| Crystal | Space group | Functional | Result |
|---|---|---|---|
| ordered Cs0.25Rb0.5K0.25Br | #10 | r2SCAN+rVV10 | Rb–Br nearest-neighbor distance 3.37 angstrom; K–Br nearest-neighbor distance 3.38 angstrom; Cs–Br nearest-neighbor distance 3.51 angstrom |
| Ti3Pd4As4 (titanium palladium arsenide) | #121 | r2SCAN | average net Bader charge per Ti atom 1.54 e; average net Bader charge per Pd atom -0.68 e; average net Bader charge per As atom -0.48 e |